formula; space group; system; functional; result; experiment
molybdenum sulfide MoS3; -; 2D slab; GGA-PBEsol; ionisation energy 6.5 eV; -
thallium chloride TlCl; F-43m; -; r²SCAN; hole effective mass (harmonic mean over directions) 1.658 m₀; TlCl (phase not stated): hole mass = 0.58 m_e (longitudinal, polaron mass, 100 ellipsoid, at 5 K or lower, cyclotron resonance)